DFT results

Formula, Symmetry, Theory, Density of states within about 0.4 eV of the Fermi level [states/eV per atom]
Ga₂Al₆N₇P, "P3m1, no. 156", r²SCAN, 0.054